Compound & Case & Method & Remark & Result \\
\hline
4 Ti atoms clustered on an α-cristobalite SiO$_2$(101) surface having 4.9 single surface hydroxyls (one OH per Si) per nm² & lowest form found, unreacted with the surface & HSE06+D3(BJ)//r²SCAN+rVV10 & the same calculation in r2SCAN+rVV10 missed its lab check; may include a change of the surface itself; rests on an intact structure that is metastable against reacting with the surface & energy released per atom when isolated adatoms aggregate into the cluster (positive if exothermic) 1.23 eV; E$_b$/n relative to isolated gas-phase atoms (positive = bound) 2.23 eV; energy cost of dividing into two surface-bound clusters with 2 and 2 atoms 0.46 eV \\
Ir2/Pt(111) & lowest form found, unreacted with the surface & RPBE & the same calculation in r2SCAN+rVV10 missed its lab check & energy released per atom when isolated adatoms aggregate into the cluster (positive if exothermic) 0.44 eV; reaction energy for cluster(N) → cluster(N−1) + isolated adatom, all adsorbed 0.88 eV; excess energy per atom relative to the bulk metal 1.78 eV; E$_b$/n relative to isolated gas-phase atoms (positive = bound) 4.75 eV \\
monolayer MoS$_2$ with an adsorbed W_5 cluster & lowest form found, unreacted with the surface & GGA-PBEsol & the same calculation in r2SCAN+rVV10 missed its lab check; rests on an intact structure that is metastable against reacting with the surface & energy released per atom when isolated adatoms aggregate into the cluster (positive if exothermic) 3.26 eV; reaction energy for cluster(N) → cluster(N−1) + isolated adatom, all adsorbed 4.15 eV; excess energy per atom relative to the bulk metal 3.33 eV; E$_b$/n relative to isolated gas-phase atoms (positive = bound) 5.81 eV \\
In4/Ta(110) & lowest form found, unreacted with the surface & RPBE & the same calculation in r2SCAN+rVV10 missed its lab check & energy released per atom when isolated adatoms aggregate into the cluster (positive if exothermic) 0.13 eV; reaction energy for cluster(N) → cluster(N−1) + isolated adatom, all adsorbed 0.17 eV; E$_b$/n relative to isolated gas-phase atoms (positive = bound) 2.54 eV; energy cost of dividing into two surface-bound clusters with 2 and 2 atoms 0.29 eV \\
a 4-atom W cluster on bare β-Mo2N(001) & lowest form found, unreacted with the surface & GGA-PBEsol & the same calculation in r2SCAN+rVV10 missed its lab check; rests on an intact structure that is metastable against reacting with the surface & energy released per atom when isolated adatoms aggregate into the cluster (positive if exothermic) 0.85 eV; reaction energy for cluster(N) → cluster(N−1) + isolated adatom, all adsorbed 1.70 eV; excess energy per atom relative to the bulk metal 1.93 eV; E$_b$/n relative to isolated gas-phase atoms (positive = bound) 7.21 eV; energy cost of dividing into two surface-bound clusters with 2 and 2 atoms 2.45 eV \\
3-atom nickel cluster supported on hydroxylated α-Al$_2$O$_3$(0001) bearing 15.3 bridging OH per square nanometre & lowest form found, unreacted with the surface & r²SCAN+rVV10 & this method missed its lab check & energy released per atom when isolated adatoms aggregate into the cluster (positive if exothermic) 1.00 eV; excess energy per atom relative to the bulk metal 2.64 eV; E$_b$/n relative to isolated gas-phase atoms (positive = bound) 2.21 eV \\
Pt3/Ag(111) & lowest form found, unreacted with the surface & GGA-PBEsol & the same calculation in r2SCAN+rVV10 missed its lab check & energy released per atom when isolated adatoms aggregate into the cluster (positive if exothermic) 0.61 eV; reaction energy for cluster(N) → cluster(N−1) + isolated adatom, all adsorbed 1.11 eV; excess energy per atom relative to the bulk metal 1.56 eV \\
a 2-atom Ta cluster on bare MgO(100) & lowest form found, unreacted with the surface & rev-vdW-DF2 & the same calculation in r2SCAN+rVV10 missed its lab check & energy released per atom when isolated adatoms aggregate into the cluster (positive if exothermic) 2.06 eV; reaction energy for cluster(N) → cluster(N−1) + isolated adatom, all adsorbed 4.13 eV; excess energy per atom relative to the bulk metal 4.29 eV; E$_b$/n relative to isolated gas-phase atoms (positive = bound) 3.97 eV \\
2-atom Au cluster on the bare TiN(100) surface & lowest form found, unreacted with the surface & RPBE & the same calculation in r2SCAN+rVV10 missed its lab check & energy released per atom when isolated adatoms aggregate into the cluster (positive if exothermic) -0.12 eV; reaction energy for cluster(N) → cluster(N−1) + isolated adatom, all adsorbed -0.23 eV; excess energy per atom relative to the bulk metal 0.51 eV; E$_b$/n relative to isolated gas-phase atoms (positive = bound) 1.95 eV \\
2-atom Co cluster on bare NiSi(010), in the setting Pnma, whose b is the shortest axis & lowest form found, including any reaction with the surface & RPBE & the same calculation in r2SCAN+rVV10 missed its lab check; may include a change of the surface itself; it reacts with the surface, and a lower structure may well be missing; the thin slab distorts; the surface is metastable, as it has a lower form & energy released per atom when isolated adatoms aggregate into the cluster (positive if exothermic) -0.01 eV; excess energy per atom relative to the bulk metal -0.26 eV; E$_b$/n relative to isolated gas-phase atoms (positive = bound) 4.61 eV \\
adsorbed cobalt cluster of 6 atoms on graphene & lowest form found, unreacted with the surface & rev-vdW-DF2 & the same calculation in r2SCAN+rVV10 missed its lab check & energy released per atom when isolated adatoms aggregate into the cluster (positive if exothermic) 1.81 eV; reaction energy for cluster(N) → cluster(N−1) + isolated adatom, all adsorbed 3.10 eV; excess energy per atom relative to the bulk metal 2.21 eV; E$_b$/n relative to isolated gas-phase atoms (positive = bound) 2.96 eV; energy cost of dividing into two surface-bound clusters with 4 and 2 atoms 3.20 eV; energy cost of dividing into two surface-bound clusters with 3 and 3 atoms 3.40 eV \\
6-atom Ir cluster on the β-Si$_3$N$_4$(10$\bar{1}$0) surface terminated by 4.5 NH$_2$ and 4.5 NH per nm² & lowest form found, unreacted with the surface & HSE06+D3(BJ)//r²SCAN+rVV10 & the same calculation in r2SCAN+rVV10 missed its lab check; an atom lies within the surface; may include a change of the surface itself; rests on an intact structure that is metastable against reacting with the surface & energy released per atom when isolated adatoms aggregate into the cluster (positive if exothermic) 1.92 eV \\
W_5 cluster on the clean m-HfO$_2$($\bar{1}$11) surface & lowest form found, unreacted with the surface & GGA-PBEsol & the same calculation in r2SCAN+rVV10 missed its lab check; rests on an intact structure that is metastable against reacting with the surface & energy released per atom when isolated adatoms aggregate into the cluster (positive if exothermic) 3.36 eV; reaction energy for cluster(N) → cluster(N−1) + isolated adatom, all adsorbed 4.39 eV; excess energy per atom relative to the bulk metal 2.97 eV; E$_b$/n relative to isolated gas-phase atoms (positive = bound) 6.17 eV; energy cost of dividing into two surface-bound clusters with 3 and 2 atoms 5.23 eV \\
W5/Ru(0001) & lowest form found, unreacted with the surface & r²SCAN+rVV10 & this method missed its lab check & energy released per atom when isolated adatoms aggregate into the cluster (positive if exothermic) 0.09 eV; reaction energy for cluster(N) → cluster(N−1) + isolated adatom, all adsorbed 0.49 eV; excess energy per atom relative to the bulk metal 1.42 eV; E$_b$/n relative to isolated gas-phase atoms (positive = bound) 6.93 eV; energy cost of dividing into two surface-bound clusters with 3 and 2 atoms 0.79 eV \\
Au 2-mer on Si(111) with a complete CH$_3$ termination of one CH$_3$ on every top Si atom & lowest form found, unreacted with the surface & rev-vdW-DF2 & the same calculation in r2SCAN+rVV10 missed its lab check; may include a change of the surface itself & energy released per atom when isolated adatoms aggregate into the cluster (positive if exothermic) 1.08 eV; reaction energy for cluster(N) → cluster(N−1) + isolated adatom, all adsorbed 2.16 eV; excess energy per atom relative to the bulk metal 1.86 eV; E$_b$/n relative to isolated gas-phase atoms (positive = bound) 1.51 eV \\
a 2-atom Ag cluster on monolayer WSe2 & lowest form found, unreacted with the surface & GGA-PBEsol & the same calculation in r2SCAN+rVV10 missed its lab check & energy released per atom when isolated adatoms aggregate into the cluster (positive if exothermic) 0.61 eV; reaction energy for cluster(N) → cluster(N−1) + isolated adatom, all adsorbed 1.21 eV; excess energy per atom relative to the bulk metal 1.79 eV; E$_b$/n relative to isolated gas-phase atoms (positive = bound) 1.30 eV \\